Calculated properties

BeZnMg6S8 [Amm2, #38]
functional: HSE
mass per unit volume: 2.345 g/cm³
nearest-neighbor distance averaged over all atoms: 2.317 Å
a: 7.835 Å
lattice parameter b: 7.831 Å
unit cell dimension c: 11.00 Å
average distance d_avg from Be to the 4 nearest atoms: 2.165 Å